First-principles data

- Ba2 Fe1 O6 Rh1 [#225]: r2SCAN+U highest O NQR frequency 1.94 MHz